First-principles data

We ran r2SCAN meta-GGA on the Ca-Mg-Pd compound CaMg4Pd2 (P4_2/mnm) and found that its average Bader volume per Ca atom is 15.7 Å^3, its average Bader volume per Mg atom is 8.7 Å^3 and its average Bader volume per Pd atom is 48.4 Å^3. When SrGa2(SeO3)4 (P-1) is calculated with r2SCAN meta-GGA, the elastic constant C11 is 150 GPa, the elastic constant C12 is 39.5 GPa, the elastic constant C13 is 41.5 GPa, the elastic constant C22 is 84.6 GPa, the elastic constant C23 is 40.0 GPa and the elastic constant C33 is 99.7 GPa. We ran r2SCAN meta-GGA on the scandium hafnium palladium silicide ScHf2Pd4Si4 (Immm) and found that its L* is 75, its a* value is 1, its CIE b* is -2 and its CIE 1976 a,b chroma is 3. When the Sr-Ag-Ga compound Sr5Ag2Ga2 (Cmce) is calculated with r2SCAN meta-GGA, the average Bader volume per Sr atom is 23.5 Å^3, the average Bader volume per Ag atom is 48.0 Å^3 and the average Bader volume per Ga atom is 43.7 Å^3. We ran GW (G0W0@r2SCAN) on Mg6SeS5 (C2/m) and found that its computed electronic band gap is 4.46 eV. We ran r2SCAN+rVV10 on InAlSeS2 (Cmc21) and found that its formation energy is -0.95 eV/atom. We ran r2SCAN meta-GGA on the lanthanum nickel gold arsenide La2Ni4AuAs3 (P-4m2) and found that its shortest Ni–As distance is 2.35 Å, its shortest Ni–Au distance is 2.47 Å and its shortest La–Ni distance is 3.14 Å. We ran HSE06 hybrid DFT on the calcium vanadium oxide Ca5VO6 (C2/m) and found that its computed minimum direct band gap is 3.25 eV. We ran r2SCAN meta-GGA on La6RhGe2 (P-62m) and found that its N_5d(E_F) of La in states/(eV·La atom) is 1.18, its N_4f(E_F) of La in states/(eV·La atom) is 0.14, its N_4d(E_F) of Rh in states/(eV·Rh atom) is 0.48, its N_4s(E_F) of Ge in states/(eV·Ge atom) is 0.025 and its N_4p(E_F) of Ge in states/(eV·Ge atom) is 0.24. When the calcium lanthanum gold selenide CaLaAuSe3 (Cmcm) is calculated with r2SCAN+rVV10, the average Bader charge of Ca is 1.53 e, the average Bader charge of La is 1.81 e, the average Bader charge of Au is -0.28 e and the average Bader charge of Se is -1.02 e. We ran HSE06 hybrid DFT on LiAu4Al (C2/m) and found that its computed electronic band gap is 0.00 eV. We ran r2SCAN meta-GGA on the magnesium nickel iridium silicide Mg2Ni3IrSi4 (P-4m2) and found that its bulk modulus B is 151 GPa. When MgHfZr2 (P4/mmm) is calculated with r2SCAN meta-GGA, the absorption cross section per particle volume (C_abs/V) for a small sphere immersed in water, 400 to 700 nm is 15 μm²/μm³ and the absorption cross section per particle volume (C_abs/V) for a small sphere immersed in water, 700 to 1350 nm is 4.0 μm²/μm³. We ran r2SCAN+rVV10 on palladium bromide (C2/c) and found that its elastic constant C44 is 4.7 GPa, its elastic constant C55 is 11.4 GPa, its elastic constant C66 is 2.9 GPa, its elastic constant C15 is 0.2 GPa, its elastic constant C25 is -3.1 GPa and its elastic constant C35 is 3.2 GPa. When the Sr-La-Pd compound SrLaPd2 (P2_1/m) is calculated with r2SCAN meta-GGA, the λ_dip (reflectance) is 470 nm and the reflectivity at the dip is 41 %. We ran r2SCAN meta-GGA on the Ta-Cr-Mn compound Ta4CrMn (P4/mmm) and found that its L* is 81, its a* value is 0.00, its CIE b* is -1 and its CIE 1976 a,b chroma is 1.